Within RPBE on rescaled r²SCAN geometries, a free-standing [110] NW (diameter 2.05 nm) of gold (Au) (Fm-3m, no. 225) (55 atoms per repeat) (remark: this method missed its lab check on elements' work functions) is found to have an electron work function of 4.91 eV.

Within DFT-r2SCAN, a free-standing [100] NW (diameter 0.44 nm) of tantalum carbide (TaC) (Fm-3m, no. 225) (6 atoms per repeat, as Ta3C3) (remark: this method missed its lab check on elements' work functions) is found to have an electron work function of 3.72 eV.

A free-standing (001) slab, 1.18 nm thick, of ditungsten nitride (W2N) (I41/amd, no. 141) (18 atomic layers, both faces W-terminated and cut 0.14 Å above the next N layer) was studied in PBEsol on rescaled r²SCAN geometries (remark: this method missed its lab check on elements' work functions), where its electron work function equals 4.13 eV.

Within rev-vdW-DF2, an adlayer of NiCp on Al-terminated Ni2Al3(10-11) (1.93 nm² cell) is found to have a work function Φ at 2.1 nm⁻² of 3.51 eV, a q_Bader per adsorbate (average, 2.1 nm⁻²) of -1.79 e, a work function Φ at 2.6 nm⁻² of 3.55 eV, a q_Bader per adsorbate (average, 2.6 nm⁻²) of -1.68 e, a work function Φ at 3.1 nm⁻² of 3.58 eV and a q_Bader per adsorbate (average, 3.1 nm⁻²) of -1.61 e.

CH* on Ir(100) (1.19 nm² cell) was studied in rev-vdW-DF2, where its work function Φ at 10.1 nm⁻² equals 4.08 eV, its q_Bader per adsorbate (average, 10.1 nm⁻²) equals -0.37 e, its work function Φ at 11.8 nm⁻² equals 3.78 eV, its q_Bader per adsorbate (average, 11.8 nm⁻²) equals -0.35 e, its work function Φ at 13.4 nm⁻² equals 3.46 eV and its q_Bader per adsorbate (average, 13.4 nm⁻²) equals -0.32 e.

Within PBEsol on rescaled r²SCAN geometries, a free-standing (110) slab, 0.21 nm thick, of osmium monosilicide (OsSi) (Pm-3m, no. 221) (1 atomic layer) (remark: this method missed its lab check on elements' work functions) is found to have an electron work function of 5.55 eV.

the (010) surface of NiSi (indexed in Pnma with b as the shortest axis), initially clean, following adsorption of 3.5 sulfur atoms per nm² (1.13 nm² cell) was studied in rev-vdW-DF2//r²SCAN+rVV10 (remark: a rebuilt layer, which a real surface needn't reach; the starting surface has a lower form), where its E_vac − EF equals 5.03 eV and its work function change relative to the unmodified surface equals 0.16 eV.

Within PBEsol on rescaled r²SCAN geometries, a free-standing 0.55 nm thick (001) film of HfSi2 (Cmcm) (3 atomic layers) (remark: this method missed its lab check on elements' work functions) is found to have an electron work function of 4.40 eV.